First-principles data

At the transition-state theory on r2SCAN+rVV10 level, the reaction La-O-H* + ZnEt2 → La-O-ZnEt* + C2H6 (next cycle's ligand exchange; following O-H* + LaCp3 → O-La(C5H5)2* + CpH and then O-La(C5H5)2* + H2O → O-La(C5H5)(OH)* + CpH and then O-La(C5H5)(OH)* + H2O → O-La(OH)2* + CpH; the grafted La is bonded to two O and two OH of the surface) on hydroxylated α-cristobalite SiO2(101) (single silanols, 4.9 OH/nm²) (slab area 1.63 nm² per cell) (remark: this method missed its lab check on barriers; a higher saddle may lie on the way; other bonds change too; the starting surface has a lower form) shows a log10 of the rate constant of crossing the barrier in s⁻¹ (from the adsorbed state, 100 °C) of 5.9, a log10 of the rate constant of crossing the barrier in s⁻¹ (from the adsorbed state, 200 °C) of 7.4, a log10 of the rate constant of crossing the barrier in s⁻¹ (from the adsorbed state, 300 °C) of 8.4 and a log10 of the rate constant of crossing the barrier in s⁻¹ (from the adsorbed state, 400 °C) of 9.1.